crystal, space group, system, theory, remark, result
Ir6SiGe, I-42m, +2.25% [001] uniaxial strain, WC, -, DOS within ~0.2 eV of EF 0.569 states/eV per atom
SrSiN2, I-42d, -, WC, -, CBM effective mass 1.04 m_0
BaSrCu4O4, I-4m2, -, r²SCAN, -, mass per unit volume 5.771 g/cm³; nearest-neighbor distance averaged over all atoms 1.976 Å; unit-cell edge length a 5.610 Å; avg. distance from Ba to its 6 NNs 2.742 Å; avg. distance from Sr to its 6 NNs 2.691 Å
Cd3Zn2S4Se, R3m, -, MACE-MPA-0 (machine-learned potential), -, cell volume per atom 24.5 Å^3/atom
Ag3SbO4, P-43n, +2% [110] uniaxial strain, HSE12, doubtful, calculated energy gap 1.21 eV
Fe9Sn2Si, Immm, -, PBEsol+DMFT, -, calculated energy gap 0.00 eV
SrFe2O6, P-31m, -, HSE06, not the ground state, cell volume per atom 12.4 Å^3/atom
CaIn3, Fm-3m, -, r²SCAN, -, mass per unit volume 5.956 g/cm³; nearest-neighbor distance averaged over all atoms 3.265 Å; unit-cell edge length a 7.541 Å; average nearest-neighbor distance at the 8-coordinate In site 3.265 Å
SmIr2Ge2, I4/mmm, -, PBEsol, -, enthalpy of formation -0.75 eV/atom
In2MnHgF6, Fm-3m, -, DSH, -, calculated energy gap 0.85 eV
Zn2Ga2O5, R3m, +3% equibiaxial strain in (10-10), r2SCAN+D4, -, strain energy 14.05 meV atom⁻¹; ⟨σ∥⟩ (tension positive) 6.907 GPa
TiNiCuAl, F-43m, +1% biaxial strain in the (001) plane, vdW-DF-C09, -, DOS within ~0.2 eV of EF 0.512 states/eV per atom; mean Fermi velocity ⟨vF⟩ 3.108 10⁵ m/s; strain energy 1.410 meV atom⁻¹; ⟨σ∥⟩ (tension positive) 1.669 GPa
In3AlN3Sb, Cm, -, HSE06, without LO-TO splitting, top zone-centre optical mode 630 cm^-1
CdZn2SeTe2, P2, -1.2% uniaxial strain along [010], PBEsol, -, lowest optical phonon frequency at Γ (imaginary shown as negative) 23.34 cm^-1
ZrV2B2, I4/mmm, -, r²SCAN, -, enthalpy of formation -0.69 eV/atom
Pd2Cd5Au, Cmmm, -, PBEsol, without LO-TO splitting, top zone-centre optical mode 176 cm^-1